Simulation summary

Formula & Symmetry & Case & Method & Remark & E$_{form}$ [eV per atom] \\
\hline
Zr4S2Se5Te & P3m1 & - & DFT-LDA & doubtful: it includes the strain energy of another functional's geometry & -1.43 \\
Pt2Cu3Au3 & P2/m & P2/m order with 53% unlike pairs & SevenNet-0 (machine-learned potential) & - & -0.05 \\
BaSrMg5Hg5 & Pmmm & - & GGA-PBEsol & - & -0.38 \\
ZrTaNb$_6$ intermetallic & #38 & - & HSE06 hybrid DFT & - & 0.06 \\
tungsten platinum germanide (WPtGe) & #62 & - & GGA-PBEsol & - & 0.01 \\
Ti$_3$Co$_2$Al$_3$ intermetallic & #189 & - & GGA-PBEsol & - & -0.49 \\
ordered Sr$_{0.5}$Ca$_{0.5}$Te$_2$ & #125 & - & GGA-PBEsol & - & -1.10 \\
Hf7AlC2N2 & Pmm2 & - & MACE-MPA-0 (machine-learned potential) & - & -0.86 \\
lutetium hafnium niobium oxide (LuHf$_2$NbO$_8$) & #119 & - & BLYP & doubtful: it includes the strain energy of another functional's geometry & -3.17 \\
lead tin zinc telluride (Pb$_3$SnZnTe$_5$) & #160 & - & MS0 & doubtful: it includes the strain energy of another functional's geometry & -0.27 \\
ordered BeCdSe$_{1.5}$Te$_{0.5}$ & #5 & - & r2SCAN meta-GGA & - & -0.72 \\
ordered Mg$_{0.25}$Cd$_{0.75}$S$_{0.75}$Se$_{0.25}$ & #42 & - & r2SCAN meta-GGA & - & -0.90 \\